First-principles data

With r²SCAN+SOC, we obtain for cubic Hf₃InB (Pm3̄m) a D(E) averaged from about 0.2 eV below to about 0.2 eV above EF of 0.457 states/eV per atom. Calculations on tetragonal SrHfAu₂ (P4/mmm) with LDA yield a D(E) averaged from about 0.2 eV below to about 0.2 eV above EF of 0.765 states/eV per atom. With MS-PBEl, we obtain for cubic HfMoCo₄ (F4̄3m) a D(E) averaged from about 0.2 eV below to about 0.2 eV above EF of 1.580 states/eV per atom. With revTPSS, we obtain for tetragonal SrLa₃Zn₂ (P4/mmm) a D(E) averaged from about 0.2 eV below to about 0.2 eV above EF of 1.258 states/eV per atom. Calculations on trigonal ordered Hf₀.₅Zr₀.₅STe (P3̄m1) with LDA yield a D(E) averaged from about 0.2 eV below to about 0.2 eV above EF of 0.310 states/eV per atom. Calculations on orthorhombic La₂InSi (Amm2) with LDA yield a D(E) averaged from about 0.2 eV below to about 0.2 eV above EF of 1.050 states/eV per atom and a mean Fermi speed of 2.204 10⁵ m/s. Calculations on orthorhombic ScNi₅ (Cmmm) with HSE yield a D(E) averaged from about 0.2 eV below to about 0.2 eV above EF of 0.260 states/eV per atom, a degree of spin polarisation around EF of -25.10 % and a maximum site-projected spin moment of 0.894 μ_B. With HSE, we obtain for orthorhombic HfNiPtPd (Pmmm) a D(E) averaged from about 0.2 eV below to about 0.2 eV above EF of 0.111 states/eV per atom.